First-principles data

With DFT (r2SCAN), we obtain for NaTbO2 (space group I4_1/amd, no. 141) a principal EFG component V_zz at the Na site of 2.34 ×10²¹ V/m², an asymmetry parameter η of the Na EFG tensor of 0.00, a size of the Na NMR quadrupolar coupling C_Q of 5.89 MHz, a highest Na NQR frequency of 2.94 MHz, a principal EFG component V_zz at the O site of -0.61 ×10²¹ V/m² and an asymmetry parameter η of the O EFG tensor of 0.96.

With DFT (r2SCAN), we obtain for V4MoSn (space group P4/mmm) a principal EFG component V_zz at the Mo site of -4.80 ×10²¹ V/m², an asymmetry parameter η of the Mo EFG tensor of 0.00, a size of the Mo NMR quadrupolar coupling C_Q of 2.55 MHz, a highest Mo NQR frequency of 0.766 MHz, a principal EFG component V_zz at the Sn site of -10.5 ×10²¹ V/m² and an asymmetry parameter η of the Sn EFG tensor of 0.00.

Calculations on Y5Tc2O12 (space group C2/m, no. 12) with DFT (r2SCAN) yield a principal EFG component V_zz at the Tc site of 10.1 ×10²¹ V/m², an asymmetry parameter η of the Tc EFG tensor of 0.69, a size of the Tc NMR quadrupolar coupling C_Q of 31.6 MHz and a highest Tc NQR frequency of 5.05 MHz.

Calculations on BaAu2BiSb (space group P2_1/m, no. 11) with r²SCAN+rVV10 yield a principal EFG component V_zz at the Ba site of -2.39 ×10²¹ V/m², an asymmetry parameter η of the Ba EFG tensor of 0.67, a size of the Ba NMR quadrupolar coupling C_Q of 13.6 MHz, a highest Ba NQR frequency of 7.30 MHz, a principal EFG component V_zz at the Bi site of -14.1 ×10²¹ V/m² and an asymmetry parameter η of the Bi EFG tensor of 0.35.

Calculations on BaUTeO6 (space group P-31c) with DFT (r2SCAN) yield a principal EFG component V_zz at the Ba site of -3.10 ×10²¹ V/m², an asymmetry parameter η of the Ba EFG tensor of 0.00, a size of the Ba NMR quadrupolar coupling C_Q of 17.7 MHz, a highest Ba NQR frequency of 8.83 MHz, a principal EFG component V_zz at the U site of 38.9 ×10²¹ V/m² and an asymmetry parameter η of the U EFG tensor of 0.00.

With DFT (r2SCAN), we obtain for Mn3Pd2Pt3 (space group Cmmm, no. 65) a principal EFG component V_zz at the Pd site of 4.75 ×10²¹ V/m², an asymmetry parameter η of the Pd EFG tensor of 0.75, a size of the Pd NMR quadrupolar coupling C_Q of 75.9 MHz and a highest Pd NQR frequency of 20.9 MHz.

With DFT (r2SCAN), we obtain for Zr5Zn4Al (space group P4/mmm, no. 123) a principal EFG component V_zz at the Al site of -1.67 ×10²¹ V/m², an asymmetry parameter η of the Al EFG tensor of 0.00, a size of the Al NMR quadrupolar coupling C_Q of 5.92 MHz and a highest Al NQR frequency of 1.78 MHz.

With r²SCAN+U, we obtain for SrAlCr2O8 (space group Cm, no. 8) a principal EFG component V_zz at the Sr site of -10.4 ×10²¹ V/m², an asymmetry parameter η of the Sr EFG tensor of 0.04, a size of the Sr NMR quadrupolar coupling C_Q of 76.4 MHz, a highest Sr NQR frequency of 12.7 MHz, a principal EFG component V_zz at the Al site of -0.34 ×10²¹ V/m² and an asymmetry parameter η of the Al EFG tensor of 0.03.